First-principles data

| formula | symmetry | measured | theory | formation energy [eV/atom] |
|---|---|---|---|---|
| mercury(II) molybdate | C2/c, monoclinic | - | r²SCAN+D4 | -1.61 |
| Ca4PH3I2 | R-3m, rhombohedral | - | r²SCAN | -1.21 |
| magnesium metagermanate | Ibca, orthorhombic | MgGeO3 (phase not stated): formation enthalpy = -1208.3 kJ/mol (298 K) | r²SCAN | -2.26 |
| Mg2Zn3Ga | P6_3/mmc, hexagonal | - | r²SCAN | -0.14 |
| Ag4PbSeI4 | P3m1, trigonal | - | r²SCAN | -0.35 |
| K2ZnO2 | Ibam, orthorhombic | - | r²SCAN | -1.48 |
| W2ReOs4BeB2 | Cmc2_1, orthorhombic | - | r²SCAN | -0.06 |
| LiAgI2 | Pna21 | - | r²SCAN+rVV10 | -0.80 |